Computed values

Within DFT (r2SCAN), Hf<sub>2</sub>Pt<sub>9</sub>Bi in P4/mmm is found to have an imaginary part of the interband dielectric function at 3 eV of 27 and an imaginary part of the interband dielectric function at 5 eV of 9.7. ZrCuGaGe in P4/nmm was studied in DFT (r2SCAN), where its Zr 4d partial density of states at the Fermi level per eV per Zr atom equals 1.00, its Cu 3d partial density of states at the Fermi level per eV per Cu atom equals 0.14, its Ga 4s partial density of states at the Fermi level per eV per Ga atom equals 0.032, its Ga 4p partial density of states at the Fermi level per eV per Ga atom equals 0.39, its Ge 4s partial density of states at the Fermi level per eV per Ge atom equals 0.034 and its Ge 4p partial density of states at the Fermi level per eV per Ge atom equals 0.19. Au<sub>4</sub>Ge in Cmmm was studied in DFT (r2SCAN), where its atomic volume equals 18.6 Å^3/atom. Within DFT (r2SCAN), CuAlZrS4 in Imma is found to have a B<sub>0</sub> of 90 GPa.